DFT results

Sc2Al3SiGe [Cm] was studied in SevenNet-0 (machine-learned potential), where its bulk modulus equals 87 GPa. Cu₂MgSiS₂Te₂ [Fmm2] was studied in PBEsol, where its bulk modulus equals 64 GPa. CdZn₃Ca₃ [Imm2] was studied in r²SCAN, where its bulk modulus equals 36 GPa. Ga₂Zn₃La₂ [C2/m] was studied in r²SCAN, where its bulk modulus equals 63 GPa. Within PBEsol, Mo₂V₇ [C2/m] is found to have a bulk modulus of 213 GPa. Ga2Al3As3Sb2 [I-4m2] was studied in PET-MAD-S 1.6 (machine-learned potential), where its bulk modulus equals 59 GPa. Within PBEsol, Al₅Ni₂CoRu₂ [P4/mmm] is found to have a bulk modulus of 191 GPa. Within r²SCAN, TaVSi [P-62m] is found to have a bulk modulus of 207 GPa.